DFT results

Compound & Space group & System & Theory & Remark & Result \\
\hline
ZnInGaO4 & R3m & Mn on Zn's site, ordered model, charge +3, 2 unpaired electrons, no free-carrier scattering, 1e20 defects/cm³, averaged over directions & r2SCAN + T-matrix and Boltzmann transport & this method missed its lab check on dopants that give free carriers; the defect's scattering is probably a little low; leaves out scattering by the defect's spin or reorientation; the real, disordered material conducts heat much less well & lattice thermal conductivity at 300 K (free paths limited by boundaries to 20 nm) 4.29 W/(m K); lattice thermal conductivity at 300 K (free paths limited by boundaries to 100 nm) 6.61 W/(m K); lattice thermal conductivity at 300 K (free paths limited by boundaries to 1000 nm) 10.6 W/(m K) \\
N_O near the SiO$_{2}$/Al$_{0.25}$Ga$_{0.75}$N polar-face interfaces & - & 5.6 Å into the amorphous SiO2 from interface 1, the metal face, (0001), of Al0.25Ga0.75N against SiO2, at a site bonded to 2 Si & DFT-HSE06 & one site in one model; this method missed its lab check & effective correlation energy U (charge 0) 2.12 eV \\
amorphous Ga-Zn oxide (Ga:Zn = 1:5) & - & Zn atom (bonded to 3 O and 1 H; to 4 O without the defect; 1.90 Å from the defect) at an O vacancy holding two H (charge +2; as one H on metal and a hydroxyl; the missing O was bonded to 2 Ga and 1 Zn; nearest metals Ga at 1.7 Å, Zn at 2.0 Å, Ga at 2.9 Å, Zn at 3.0 Å and Ga at 3.3 Å) & DFT-r2SCAN & such values missed their lab check; a learned potential made the glass & quadrupole coupling C_Q of ⁶⁷Zn 27.2 MHz; field-gradient asymmetry η 0.58 \\
β-Si$_{3}$N$_{4}$(0001) carrying 6.0 F nm⁻² and 6.0 NH nm⁻² & - & F atom (bonded to Hf; one of 4 alike) of intact adsorbed HfF4, coverage 0.67 per nm² & r2SCAN ΔSCF on r2SCAN+rVV10 geometries & its lab check passed, but had no case like this & core-level F 1s binding energy (from the vacuum level of the adsorbate-free surface, calibrated to one measured line) 691.00 eV \\